{"compound": "tetragonal Al3 Ba2 Ge4 Mg1", "space_group": "No. 115", "method": "r2SCAN meta-GGA", "reflectivity (450 nm) [%]": 54, "reflectivity (550 nm) [%]": 50, "reflectivity (633 nm) [%]": 45, "reflectivity (650 nm) [%]": 45}